With r2SCAN+rVV10, we obtain for hexagonal Co3Si (P63/mmc, #194) a near-Fermi-level density of states (DOS, window half-width ≈ 0.4 eV) of 1.042 states/eV per atom.

Calculations on tetragonal Nb3B2 (P4/mbm, #127) with HSE03 yield a near-Fermi-level density of states (DOS, window half-width ≈ 0.4 eV) of 0.265 states/eV per atom.

Calculations on trigonal Pd2SnSe3 (P-3, #147) with HSEsol yield a near-Fermi-level density of states (DOS, window half-width ≈ 0.4 eV) of 0.436 states/eV per atom.

With PBEsol, we obtain for P substituting for N in Zr5Al3N (P63/mcm) (1 in 4) a near-Fermi-level density of states (DOS, window half-width ≈ 0.4 eV) of 0.725 states/eV per atom.

With r2SCAN+rVV10, we obtain for gold at the copper position (5-fold site) in orthorhombic Sr2MgCu3As4 (C222, #21) (substitution level 1/9) a near-Fermi-level density of states (DOS, window half-width ≈ 0.4 eV) of 0.140 states/eV per atom.

With r2SCAN, we obtain for titanium at the niobium position (14-fold site) in orthorhombic Nb3GaC (Cmcm, #63) (substitution level 1/18) a near-Fermi-level density of states (DOS, window half-width ≈ 0.4 eV) of 0.432 states/eV per atom.

Calculations on oxygen at the arsenic position in B8 aluminum arsenide (substitution level 1/18) with HSE06 yield a near-Fermi-level density of states (DOS, window half-width ≈ 0.4 eV) of 0.099 states/eV per atom.

With HSE06, we obtain for cubic Mn4Rh4Co3IrSi4 (P-43m, #215) a near-Fermi-level density of states (DOS, window half-width ≈ 0.4 eV) of 0.173 states/eV per atom, a near-E_F spin polarization of 68.92 % and a largest on-site spin moment of 3.897 μ_B.

With LDA, we obtain for CdI2-type zirconium ditelluride a near-Fermi-level density of states (DOS, window half-width ≈ 0.4 eV) of 0.339 states/eV per atom.

Calculations on tetragonal MgCu2Zn4 (I4/mmm, #139) with PBEsol yield a near-Fermi-level density of states (DOS, window half-width ≈ 0.4 eV) of 0.295 states/eV per atom.

With LDA, we obtain for Mn4ZnN3 (P63/mmc) a near-Fermi-level density of states (DOS, window half-width ≈ 0.4 eV) of 0.652 states/eV per atom, a near-E_F spin polarization of -17.64 % and a largest on-site spin moment of 2.319 μ_B.

With SOGGA, we obtain for Ta2AlC MAX phase (P63/mmc) a near-Fermi-level density of states (DOS, window half-width ≈ 0.4 eV) of 0.319 states/eV per atom.

Calculations on Pt2SSe3 (Pm) with vdW-DF2 yield a near-Fermi-level density of states (DOS, window half-width ≈ 0.4 eV) of 0.171 states/eV per atom.

With PBEsol, we obtain for Hf2VIn (P4/mmm) a near-Fermi-level density of states (DOS, window half-width ≈ 0.4 eV) of 1.108 states/eV per atom.

Calculations on BaSrZrTaO6 (F-43m) with SG4 yield a near-Fermi-level density of states (DOS, window half-width ≈ 0.4 eV) of 0.187 states/eV per atom, a G_H of 87.89 GPa, an E_Hill of 226.4 GPa, a maximum zone-centre vibrational frequency of the computational cell of 792.7 1/cm, a Poisson's ratio from the Hill-averaged bulk and shear moduli of 0.288 and a speed of sound (longitudinal, polycrystalline) of 6.432 km s⁻¹.

With LDA, we obtain for tetragonal CoPtNi2 (P4/mmm, #123) a near-Fermi-level density of states (DOS, window half-width ≈ 0.4 eV) of 1.442 states/eV per atom, a near-E_F spin polarization of -48.63 % and a largest on-site spin moment of 1.624 μ_B.

Calculations on monoclinic TaNbMoAl9 (Cm, #8) with r2SCAN yield a near-Fermi-level density of states (DOS, window half-width ≈ 0.4 eV) of 0.186 states/eV per atom, a near-E_F spin polarization of 16.13 % and a largest on-site spin moment of 0.509 μ_B.

With HSE06+D3(BJ), we obtain for monoclinic Sb2AsS2 (C2/m, #12) a near-Fermi-level density of states (DOS, window half-width ≈ 0.4 eV) of 0.009 states/eV per atom.

Calculations on a neutral N interstitial in V2Mo7 (P-3m1) (36-atom cell) with HSE06 yield a near-Fermi-level density of states (DOS, window half-width ≈ 0.4 eV) of 0.413 states/eV per atom.

Calculations on niobium at the tungsten position in orthorhombic WCrFe (Imma, #74) (substitution level 1/12) with SOGGA yield a near-Fermi-level density of states (DOS, window half-width ≈ 0.4 eV) of 1.214 states/eV per atom.

With r2SCAN, we obtain for neutral antisite lanthanum on the platinum sublattice (site 1 of 3) in tetragonal La2Pt4SnSi3 (P-4m2, #115) (calculated in a cell of 30 atoms) a near-Fermi-level density of states (DOS, window half-width ≈ 0.4 eV) of 0.433 states/eV per atom.

With r2SCAN+D3(BJ)+SOC, we obtain for a neutral Hf vacancy in HfTiZnGa (I-4m2) (32-atom cell) a near-Fermi-level density of states (DOS, window half-width ≈ 0.4 eV) of 0.709 states/eV per atom.

With r2SCAN+D3(BJ)-ATM, we obtain for lanthanum at the molybdenum position in A15 Mo3Sn (Pm-3n, #223) (16.7% La-doped) a near-Fermi-level density of states (DOS, window half-width ≈ 0.4 eV) of 0.708 states/eV per atom.

Calculations on tetragonal Sr2Pt3AuGe4 (P-4m2, #115) with r2SCAN yield a near-Fermi-level density of states (DOS, window half-width ≈ 0.4 eV) of 0.415 states/eV per atom.

With PBEsol, we obtain for orthorhombic gadolinium nickelate (Pnma, #62) a near-Fermi-level density of states (DOS, window half-width ≈ 0.4 eV) of 0.333 states/eV per atom, a near-E_F spin polarization of -8.24 % and a largest on-site spin moment of 6.856 μ_B.

With r2SCAN, we obtain for C14 Laves phase NbCo2 a near-Fermi-level density of states (DOS, window half-width ≈ 0.4 eV) of 1.141 states/eV per atom, a near-E_F spin polarization of -20.33 % and a largest on-site spin moment of 1.807 μ_B.

With vdW-DF-cx, we obtain for 1T-TiTe2 (P-3m1) a near-Fermi-level density of states (DOS, window half-width ≈ 0.4 eV) of 0.529 states/eV per atom.

With HSE06, we obtain for monoclinic NiPd7B4 (Cm, #8) a near-Fermi-level density of states (DOS, window half-width ≈ 0.4 eV) of 0.211 states/eV per atom.

With r2SCAN, we obtain for tin at the aluminum position (next to 4 Pt) in tetragonal Pt2CuAl3 (P-4m2, #115) (substitution level 1/12) a near-Fermi-level density of states (DOS, window half-width ≈ 0.4 eV) of 0.375 states/eV per atom.

With r2SCAN+rVV10, we obtain for lead at the aluminum position in tetragonal Ti3Co4Al (P4/mmm, #123) (substitution level 1/4) a near-Fermi-level density of states (DOS, window half-width ≈ 0.4 eV) of 0.388 states/eV per atom, a near-E_F spin polarization of 83.07 %, a total magnetization of the cell of 12.81 μ_B and a largest on-site spin moment of 1.236 μ_B.

With r2SCAN+rVV10, we obtain for tetragonal Ti5CuNi2 (I4/mmm, #139) (remark: doubtful: the average over energy may be far from the value at the Fermi level itself, and can even change the other way) a near-Fermi-level density of states (DOS, window half-width ≈ 0.4 eV) of 1.445 states/eV per atom.

Calculations on platinum at the iridium position in monoclinic MgIrP (P21/c, #14) (12.5% Pt-doped) with HSE06 yield a near-Fermi-level density of states (DOS, window half-width ≈ 0.4 eV) of 0.160 states/eV per atom.